With r2SCAN meta-GGA, we obtain for Ca8Ir2Sn (C2) a resistivity–mean free path product along the worst axis of 62.5 ×10⁻¹⁶ Ω m².
With r2SCAN meta-GGA, we obtain for SrPt2SnSb (P21/m, No. 11) a resistivity–mean free path product along the worst axis of 25.8 ×10⁻¹⁶ Ω m².
With r²SCAN+rVV10, we obtain for Ba2RhSbN (P4/mmm, No. 123) a resistivity–mean free path product along the worst axis of 80.8 ×10⁻¹⁶ Ω m².
Calculations on Sr4CoIr3O12 (P-1, No. 2) with r²SCAN+U yield a resistivity–mean free path product along the worst axis of 166 ×10⁻¹⁶ Ω m² and a spin polarisation of the current of -99 %.
With r2SCAN meta-GGA, we obtain for Y2VCoSi2C (Cm, No. 8) a resistivity–mean free path product along the worst axis of 88.3 ×10⁻¹⁶ Ω m².
Calculations on ordered Ba0.5Sr0.5Ag5 (Pmmm, No. 47) with r2SCAN meta-GGA yield a resistivity–mean free path product along the worst axis of 20.5 ×10⁻¹⁶ Ω m².
With r2SCAN meta-GGA, we obtain for La2RuCu3Sn4 (P-4m2, No. 115) a resistivity–mean free path product along the worst axis of 36.8 ×10⁻¹⁶ Ω m².
With r2SCAN meta-GGA, we obtain for Ta5Ni (C2/m, No. 12) a resistivity–mean free path product along the worst axis of 16.5 ×10⁻¹⁶ Ω m².
Calculations on Ba2YSe3 (C2/m, No. 12) with r²SCAN+rVV10 yield a resistivity–mean free path product along the worst axis of 34.0 ×10⁻¹⁶ Ω m².
Calculations on W2RhIr5 (Amm2) with r2SCAN meta-GGA yield a resistivity–mean free path product along the worst axis of 12.4 ×10⁻¹⁶ Ω m².
Calculations on YMgAg6 (C2/m, No. 12) with r2SCAN meta-GGA yield a resistivity–mean free path product along the worst axis of 16.5 ×10⁻¹⁶ Ω m².
Calculations on SrRhIrAs2 (I-4m2) with r2SCAN meta-GGA yield a resistivity–mean free path product along the worst axis of 17.1 ×10⁻¹⁶ Ω m².
With r²SCAN+rVV10, we obtain for Ba3Ir (P63/mcm, No. 193) a resistivity–mean free path product along the worst axis of 39.5 ×10⁻¹⁶ Ω m² and a spin polarisation of the current of -2 %.
Calculations on Sc3AsS2 (P-3m1, No. 164) with r2SCAN meta-GGA yield a resistivity–mean free path product along the worst axis of 15.2 ×10⁻¹⁶ Ω m².
Calculations on Sc2Mg3Pt4 (C2/m, No. 12) with r2SCAN meta-GGA yield a resistivity–mean free path product along the worst axis of 28.3 ×10⁻¹⁶ Ω m².
Calculations on AgZn7Al4 (P-3m1) with r2SCAN meta-GGA yield a resistivity–mean free path product along the worst axis of 14.5 ×10⁻¹⁶ Ω m².
Calculations on Zr5RuCu4 (P4/mmm, No. 123) with r2SCAN meta-GGA yield a resistivity–mean free path product along the worst axis of 42.2 ×10⁻¹⁶ Ω m² and a spin polarisation of the current of -26 %.
Calculations on MgTiPd2Al2 (P-3m1, No. 164) with r2SCAN meta-GGA yield a resistivity–mean free path product along the worst axis of 16.2 ×10⁻¹⁶ Ω m².
With r2SCAN meta-GGA, we obtain for Y8Sn5P (I-4) a resistivity–mean free path product along the worst axis of 63.5 ×10⁻¹⁶ Ω m² and a spin polarisation of the current of 71 %.
Calculations on Mg14HfZn (P-6m2, No. 187) with r2SCAN meta-GGA yield a resistivity–mean free path product along the worst axis of 28.4 ×10⁻¹⁶ Ω m².
Calculations on LaY4S5 (Immm, No. 71) with r2SCAN meta-GGA yield a resistivity–mean free path product along the worst axis of 14.2 ×10⁻¹⁶ Ω m².
Calculations on LaYAu3 (Cmcm, No. 63) with r2SCAN meta-GGA yield a resistivity–mean free path product along the worst axis of 25.6 ×10⁻¹⁶ Ω m².
Calculations on ScZrPd (Cmcm, No. 63) with r2SCAN meta-GGA yield a resistivity–mean free path product along the worst axis of 44.2 ×10⁻¹⁶ Ω m².
Calculations on V5Si3 (I4/mcm, No. 140) with r2SCAN meta-GGA yield a resistivity–mean free path product along the worst axis of 17.1 ×10⁻¹⁶ Ω m².